Calculated properties

1. isolated Rh adatom on 1 ML pseudomorphic Ru/Rh(111): transition-state theory on PBEsol (remark: not checked against measurements; the added element's arrangement is assumed) rate per path of hopping in the easiest direction (25 °C) 1.3e+06 s⁻¹, rate per path of hopping in the easiest direction (100 °C) 2.5e+07 s⁻¹, rate per path of hopping in the easiest direction (250 °C) 7.1e+08 s⁻¹, rate per path of hopping in the easiest direction (400 °C) 4.5e+09 s⁻¹
2. Si₄O₅N₂/Si(001) interface, Si atom (bonded to 1 O at 1.63 Å and 3 Si at 2.31 to 2.35 Å; bonded to the added O; 1.1 Å into the Si from the interface) at a Si dangling bond (backed by three Si, a model of the Pb1 centre) with added OH (charge 0; 0.1 Å into the amorphous Si4O5N2 from the interface) in a stack: HSE06 ΔSCF (remark: atoms' shifts narrowly missed their lab check; one small model of the interface; the frozen core made Si's shifts 12% too large in test molecules) core-level Si 2p binding-energy shift (relative to the mean line inside the Si without the defect) 0.48 eV
3. CsCl-type RuAl(110) / CsCl-type IrAl(110) junction, stack given from the bottom up, maximum strain 0.2%, parallel close-packed rows: r²SCAN (remark: an idealized interface) net Bader charge per area of the lower RuAl -0.1 e/nm², net Bader charge per area of the upper IrAl 0.1 e/nm²
4. the reaction SiCl3N(CH3)2* → SiCl2N(CH3)2* + Cl* on Ni/Si-terminated NiSi(111): RPBE//rev-vdW-DF2 (remark: the saddle is mainly another motion than the bond's breaking) energy of the transition state relative to the gas-phase reactant 1.06 eV